Simulation summary

| formula | symmetry | system | theory | remark | result |
|---|---|---|---|---|---|
| Ba$_{3}$Pd$_{6}$In$_{5}$ | Immm | - | r2SCAN meta-GGA | - | bulk modulus B$_{0}$ 59 GPa |
| scheelite-type strontium tungstate | - | - | HSE06 hybrid DFT | - | computed E$_{g}$ 6.18 eV |
| KTaO$_{3}$ (potassium tantalate) | Pm$\bar{3}$m | (210) slab | r2SCAN meta-GGA | - | E$_{surf}$ 1.19 J/m2 |
| Ag$_{2}$HgGeTe$_{2}$S$_{2}$ | C2 | Bi$_\text{Ge}$ center | r2SCAN+rVV10, against HSE06's band edges | - | donor ionization energy 0.39 eV; E$_{A}$ − E$_{V}$ 0.61 eV; deepest defect level measured from the nearest band edge 0.39 eV; defect-related photoluminescence (PL) peak energy 0.09 eV; classical energy barrier to non-radiative capture at the defect 0.01 eV |
| Ba7SrCr8F40 | P1 | - | r2SCAN+U | - | heat of formation -3.61 eV atom⁻¹ |
| BaS$_{3}$ (barium trisulfide) | P$\bar{4}$2$_{1}$m | (101) slab | the study of adsorption in HSE06 (starting from r2SCAN+rVV10's structures) | - | adsorption energy E$_{ads}$ of H at the HSE06 level 0.30 eV |
| La$_{3}$MgAlS$_{7}$ | P6$_{3}$ | - | HSEsol | - | volume 22.3 Å³/atom |
| Al$_{2}$BiAs | I$\bar{4}$2d | - | HSE06 hybrid DFT | - | computed lowest direct bandgap 1.40 eV |
| ErVO$_{4}$ (erbium orthovanadate) | I4$_{1}$/a | F$_\text{i}$ center | r2SCAN, against HSE06's band edges | 4f levels left out | donor ionization energy 2.39 eV; E$_{A}$ − E$_{V}$ 1.88 eV; deepest defect level measured from the nearest band edge 1.88 eV |
| Mg$_{4}$(CN$_{2}$)N$_{2}$ | Pnma | - | r2SCAN meta-GGA | no self-trapped carrier was found | hole self-trapping energy 0.00 eV |
| ZrTe (zirconium monotelluride) | P4/nmm | (001) slab | r2SCAN+D4 | - | E$_{surf}$ 0.20 J/m2 |
| Rb$_{2}$SiS$_{3}$ | C2/m | (010) slab | r2SCAN+rVV10 | - | E$_{surf}$ 0.26 J/m2 |
| Al$_{2}$SiSe | I$\bar{4}$2d | - | HSE06 hybrid DFT | - | computed lowest direct bandgap 1.96 eV |
| V2InN | P63/mmc | - | GGA-PBEsol | - | shear modulus of elasticity 91 GPa; elastic modulus 233 GPa |
| Zn2SiTe4 | I-42m | - | r2SCAN meta-GGA | - | net magnetic moment μ 0.00 μB/atom |
| Y$_{4}$Co$_{4}$Ga | C2/m | - | r2SCAN meta-GGA | - | volume 19.6 Å³/atom |
| MgZnGe | P4/nmm | - | r2SCAN meta-GGA | - | net magnetic moment μ 0.00 μB/atom |
| CdO (cadmium oxide) | Fm$\bar{3}$m | - | r2SCAN meta-GGA | - | net magnetic moment μ 0.00 μB/atom |
| RuIn$_{3}$ | P4$_{2}$/mnm | - | r2SCAN meta-GGA | - | heat of formation -0.24 eV atom⁻¹ |
| V$_{2}$Rh$_{5}$Si | Pbam | - | r2SCAN meta-GGA | - | net magnetic moment μ 0.00 μB/atom |
| La$_{2}$O$_{2}$Se (lanthanum oxyselenide) | P$\bar{3}$m1 | - | HSE06 hybrid DFT | - | computed lowest direct bandgap 3.64 eV; computed E$_{g}$ (with SOC) 3.24 eV |
| Mg$_{16}$CdAl$_{12}$ | I$\bar{4}$3m | - | r2SCAN meta-GGA | - | bulk modulus B$_{0}$ 54 GPa |
| pyrochlore Lu$_{2}$V$_{2}$O$_{7}$ | - | - | r2SCAN+U | - | mass per unit volume 7.71 g/cm^3; signed distance to the hull of all other phases (positive above) 35 meV per atom |
| Bi2ZrO5 | Pnma | Sn on Bi's site | r2SCAN, against HSE06's band edges | - | donor ionization energy 0.84 eV; E$_{A}$ − E$_{V}$ 1.57 eV; deepest defect level measured from the nearest band edge 0.84 eV |